Calculated properties

* gaseous WEtCl5: PBE0-D3(BJ) permanent dipole moment 2.14 D, E_HOMO -8.21 eV, calculated ΔE_HOMO-LUMO 3.61 eV, E_ZPE 187.2 kJ mol⁻¹, standard molar entropy S°_m(298 K) 479 J/(mol K), harmonic wavenumber of the strongest infrared band 383 cm-1
* Si vacancy on Rh-terminated Pnma Rh2Si(100), bulk-truncated surface, most stable termination: PBEsol + transition-state theory with r2SCAN vibrations (remark: the same calculation in r2SCAN missed its lab check on pure metals' adatoms) log10 of the defect diffusivity along [010] in cm²/s at 300 °C -16.3, log10 of the surface diffusion coefficient for mass transport times layer thickness, δD_s in cm³/s, at 100 °C along [010] for the stoichiometric crystal -43.2, log10 of the surface diffusion coefficient for mass transport times layer thickness, δD_s in cm³/s, at 300 °C along [010] for the stoichiometric crystal -31.8, log10 of the surface diffusion coefficient for mass transport times layer thickness, δD_s in cm³/s, at 400 °C along [010] for the stoichiometric crystal -28.6
* gas-phase ion-pair formation e⁻ + GaMe(OSiH3) → Ga(OSiH3)⁺ + CH3⁻ + e⁻: r2SCAN-D4//ωB97X-D3(BJ) (remark: not checked against measurements) thermochemical threshold E_th(0 K) 10.43 eV
* neutral Y atom interacting with a neutral In atom in vacuum, lowest potential curve found, separated-atom asymptote set to zero: scalar-relativistic Hartree-Fock (remark: not checked against measurements) interatomic potential at 1.3 Å 71.06 eV, interatomic potential at 1.4 Å 49.75 eV, interatomic potential at 1.5 Å 35.15 eV, interatomic potential at 1.6 Å 25.03 eV, interatomic potential at 1.8 Å 12.84 eV, interatomic potential at 2 Å 6.571 eV
* gaseous ZnEtF, name: ethylfluorozinc: binary-encounter-Bethe (BEB) theory on Hartree-Fock orbitals with an ωB97M-V threshold (remark: not checked against measurements) peak total electron-impact ionisation cross-section 8.86 Å², electron energy E_max at peak ionization cross section 89 eV
* bare W(110) slab, reaction [C6H5N]H* + Ta(NMe2)5 → [C6H5N]Ta(NMe2)4* + HNMe2 (Ta(NMe2)5 = pentakis(dimethylamido)tantalum) at a full inhibitor layer of aniline (bound by aniline → C6H6N* + ½ H2; 2.0 per nm²), A = 1.48 nm², P = 10 Pa: transition-state theory on optB88-vdW//r2SCAN+rVV10 (remark: not checked against measurements; an unconfirmed saddle; with estimated vibrations) Arrhenius parameter E_a for the rate constant from the adsorbed state at 250 °C 0.66 eV, log10[k(250 °C)/s⁻¹] for the adsorbed precursor state reacting 3.2, log10(k_−1/s⁻¹) for the reverse step at 250 °C 9.4, log10 of the reaction probability at 250 °C -5.3
* a-InGaZnO4 obtained at a quenching rate of 270 K ps⁻¹, O atom (bonded to 2 Ga and 1 Zn; 2.58 Å from the defect) at an O vacancy (charge 0; the missing O was bonded to 1 In, 1 Ga and 2 Zn; nearest metals Ga at 1.5 Å, In at 1.9 Å, Zn at 2.2 Å, Zn at 2.5 Å and In at 3.5 Å): DFT-r2SCAN (remark: such values missed their lab check; a learned potential made the glass) ¹⁷O quadrupole coupling C_Q (eQV_zz/h) 6.00 MHz, electric field gradient asymmetry parameter 0.58
* t-phase HfO2 (P42/nmc) doped with 3.12% Nb (cation-site basis) and 1.56% N (anion-site basis), fully relaxed, single Hf31NbO63N SQS: DFT (LDA) (remark: not checked against measurements) pseudocubic lattice parameter, shortest axis 5.003 Å, b_pc (a_pc ≤ b_pc ≤ c_pc) 5.003 Å, maximum pseudocubic lattice parameter 5.102 Å
* the reaction Al(CH3CH(CH2)CH3)2Br* → Al(CH3CH(CH2)CH3)2* + Br* on Al-terminated Al3Ta(110): harmonic transition-state theory on rev-vdW-DF2 (remark: this method missed its lab check on barriers) base-10 logarithm of the forward reaction rate constant in s⁻¹ at 200 °C 10.1, base-10 logarithm of the forward reaction rate constant in s⁻¹ at 300 °C 10.6, base-10 logarithm of the forward reaction rate constant in s⁻¹ at 400 °C 10.9, log10 of the reverse rate constant in s⁻¹ at 300 °C, per site at unit coverages 11.4, log10 γ at 300 °C, γ = reaction probability per gas-surface collision 0.0
* gas-phase dissociative electron attachment e⁻ + GeH2(iBu) → GeH2 + iBu⁻: PBE0-D3(BJ)//ωB97X-D3(BJ) (remark: not checked against measurements) thermochemical threshold E_th(0 K) 2.18 eV
* a-InGaZnO (In:Ga:Zn = 2:2:1), O atom (bonded to 3 Zn at 1.82 to 1.92 Å), no defects, quench #8: r2SCAN with semicore states (remark: such values missed their lab check; a learned potential made the glass) ¹⁷O quadrupole coupling C_Q (eQV_zz/h) 5.10 MHz
* La-substituted wurtzite AlN (16.7% cation-site substitution), (0001) layer biaxially strained by -2%, one Al40La8N48 quasirandom cell, no configurational averaging: DFT (LDA) (remark: the same calculation in HSE06 missed its lab check) calculated band gap (counting any defect levels) 2.35 eV